triclinic Cu₃Ta₂O₈ in P-1, no. 2 by r2SCAN meta-GGA → shear modulus 57 GPa, E 149 GPa
monoclinic Rb₂Sb₄S₇ in P2₁/c, no. 14 by r2SCAN+rVV10 → shear modulus 13 GPa, E 32 GPa
LaMoO3 in Pnma by r2SCAN+U → shear modulus 69 GPa, E 183 GPa
Li2Zn2W2O9 in P-3c1 by r2SCAN+rVV10 → shear modulus 47 GPa, E 123 GPa
tetragonal MnNi₅As in P4/mmm, no. 123 by r2SCAN meta-GGA → shear modulus 74 GPa, E 195 GPa
tetragonal Tm₂Cu₂Hg in P4/mbm, no. 127 by r2SCAN meta-GGA → shear modulus 32 GPa, E 86 GPa
orthorhombic ZrAl₂ in Cmmm, no. 65 by r2SCAN meta-GGA → shear modulus 84 GPa, E 200 GPa
lanarkite-type Pb₂MoO₅ by r2SCAN+rVV10 → shear modulus 19 GPa, E 49 GPa